crystal	space group	functional	remark	formation energy [eV/atom]	experiment
SrMgCuSi2	I-4m2	r2SCAN+D3(BJ)-ATM	-	-0.37	-
hexagonal N2WZn	P6_3/mmc, #194	DFT-PBEsol	-	-0.42	-
TiWVC3	P3m1	DFT-r2SCAN	-	-0.53	-
monoclinic GeHfO4	P2_1/c, #14	rev-vdW-DF2	doubtful: it includes the strain energy of another functional's geometry	-2.72	-
KRb3Cl4F4	Amm2	WC	doubtful: it includes the strain energy of another functional's geometry	-1.99	-
monoclinic ordered Sc0.4In0.4Ga0.2N	C2/m, #12	DFT-PBEsol	-	-0.74	-
half-Heusler MgPtSb	F-43m	DFT-HSE06	-	-0.85	-
tetragonal Cu2InO2ScTe2	P4mm, #99	SevenNet-l3i5 (machine-learned potential)	-	-1.19	-
monoclinic C2Ge4PbSi4Sn	Cm, #8	SevenNet-0 (machine-learned potential)	-	0.35	-
cubic AlIrRhZn	F-43m, #216	AM05	-	-0.68	-
hexagonal Au3InPd2	P-6m2, #187	DFT-PBEsol	-	-0.13	-
elpasolite Br6Cs2InNa	-	DFT (LDA)	-	-1.75	-
orthorhombic CrPd2Pt8W	Fmmm, #69	r2SCAN+rVV10	-	-0.19	-
tetragonal CdF4Rb2	I4/mmm, #139	DFT-r2SCAN	-	-2.77	-
rhombohedral ordered CdS0.75Te0.25	R3m, #160	DFT (LDA)	doubtful: it includes the strain energy of another functional's geometry	-0.54	-
Hf3ZrSn2C2	P3m1	MACE-MPA-0 (machine-learned potential)	-	-0.83	-
Cs2K3NaH4Br2	Amm2	r2SCAN+D4	-	-0.86	-
orthorhombic Ba2Zn	Amm2, #38	PET-OMat-S (machine-learned potential)	doubtful: it relaxed to a cell whose proportions differ from the given one's by over 8%	-0.05	-
tetragonal AlCaGe2Mg	I-4m2, #119	DFT (LDA)	doubtful: it includes the strain energy of another functional's geometry	-0.41	-
hexagonal AlB2	P6/mmm, #191	DFT-r2SCAN	-	-0.05	formation enthalpy = -16 kcal/mol (298 K)
tetragonal As2GaIn2Sb	I-4m2, #119	PET-MAD-S 1.6 (machine-learned potential)	-	-0.30	-
orthorhombic CaMgO2	Pmmn, #59	r2SCAN+rVV10	doubtful: it includes the strain energy of another functional's geometry	-3.10	-
HfWSn	I4/mmm	BLYP	-	0.05	-
orthorhombic ordered CaPd2Si0.5Ge0.5Sb	Amm2, #38	SevenNet-0 (machine-learned potential)	-	-0.74	-